r2SCAN+rVV10 predicts that BaPd(OH)4 (I4cm) has a density of 4.50 g cm⁻³, an E_compound − E_competing phases of 48 meV/atom and a cohesive energy (E_coh) of 4.14 eV per atom.
r2SCAN gives NaNiF2 (P4/mmm) a density of 4.20 g cm⁻³, an E_compound − E_competing phases of 340 meV/atom and a cohesive energy (E_coh) of 3.88 eV per atom.
r2SCAN gives Ra2ZnWO6 (P63mc) a density of 9.05 g cm⁻³, an E_compound − E_competing phases of 15 meV/atom and a cohesive energy (E_coh) of 5.54 eV per atom.
r2SCAN+rVV10 gives RaAl2Te4 (I422) a density of 5.13 g cm⁻³, an E_compound − E_competing phases of 7 meV/atom and a cohesive energy (E_coh) of 3.77 eV per atom.